Calculated properties

Compound & Space group & Case & Functional & Result \\
\hline
triclinic Tb₂CuGe₄O₁₂ & No. 2 & - & DFT (PBE) & volumetric mass density 5.47 g cm⁻³; energy relative to competing phases 8 meV atom⁻¹ \\
Nb2Be2Zn & P4/mbm & - & DFT (r2SCAN) & volumetric mass density 6.79 g cm⁻³; energy relative to competing phases 58 meV atom⁻¹; atomisation energy per atom 4.55 eV/atom; N(EF) 0.49 per eV per atom \\
Li3Lu3As4 & R-3m & - & DFT (r2SCAN) & volumetric mass density 7.32 g cm⁻³; energy relative to competing phases 10 meV atom⁻¹; atomisation energy per atom 4.25 eV/atom; N(EF) 0.04 per eV per atom \\
orthorhombic tungsten rhenium carbide (WRe₂C) & No. 62 & - & DFT (r2SCAN) & volumetric mass density 18.87 g cm⁻³; energy relative to competing phases 249 meV atom⁻¹; atomisation energy per atom 7.51 eV/atom; N(EF) 0.49 per eV per atom \\
rhombohedral intermetallic Lu₂Co₃Al & No. 166 & - & DFT (r2SCAN) & volumetric mass density 9.75 g cm⁻³; energy relative to competing phases 15 meV atom⁻¹; atomisation energy per atom 4.71 eV/atom; N(EF) 0.67 per eV per atom \\
hexagonal intermetallic Mn₆ZnBi₆ & No. 189 & - & DFT (r2SCAN) & volumetric mass density 8.94 g cm⁻³; energy relative to competing phases 90 meV atom⁻¹; atomisation energy per atom 2.62 eV/atom; N(EF) 0.40 per eV per atom \\
tetragonal lutetium tantalum nitride (LuTaN) & No. 129 & spin-unpolarized & DFT (r2SCAN) & volumetric mass density 13.64 g cm⁻³; atomisation energy per atom 7.03 eV/atom; N(EF) 0.37 per eV per atom \\
hexagonal intermetallic LaMnGa & No. 189 & - & DFT (r2SCAN) & volumetric mass density 6.20 g cm⁻³; atomisation energy per atom 3.74 eV/atom; N(EF) 0.507 per eV per atom \\